## HfO2/nitrided SiO2 on Si(001), mean line of the regular Si atoms inside the amorphous SiO2 on the channel's lower face in a stack
PBEsol ΔSCF on HSE06 geometries results
remark: one small model of the interface; includes this model's interface dipole
binding energy of the Si 2p core level from the top of the silicon valence band, calibrated using one experimental line: 103.05 eV

## SiO2 on Si(001) under 1.5% biaxial tension, mean line of the regular Si atoms inside the Si in a stack
PBEsol ΔSCF on HSE06 geometries results
remark: one small model of the interface
binding energy of the Si 2p core level from the top of the silicon valence band, calibrated using one experimental line: 99.75 eV